First-principles data

According to SevenNet-0 (machine-learned potential), BaYNO in P4/mmm, no. 123 has a Hill-averaged shear modulus GH of 44.92 GPa, a modulus of elasticity (Hill average) of 115.4 GPa, an elastic tensor component C11 of 180.1 GPa, an elastic tensor component C12 of 84.49 GPa, an elastic tensor component C13 of 54.49 GPa and an elastic tensor component C33 of 102.6 GPa.
According to SevenNet-0+D3(BJ) (machine-learned potential), Ca2AlSbO6 in C2/m, no. 12 has a Hill-averaged shear modulus GH of 75.07 GPa, a modulus of elasticity (Hill average) of 194.6 GPa, a Poisson's ratio νH in the Hill approximation of 0.296, a vL (polycrystal) of 7.310 km s⁻¹, a transverse wave speed cT in a polycrystalline solid of 3.933 km s⁻¹ and a Debye temperature from elastic constants of 585.8 K.